At the rev-vdW-DF2 level, MoSe₈W₃ [Pmm2] (+0.8% strain applied along the [100] axis) (remark: doubtful) shows an average electron effective mass of 0.75 m_0. At the r²SCAN level, a sheet of Pt4SeS7 shows an average electron effective mass of 0.91 m_0.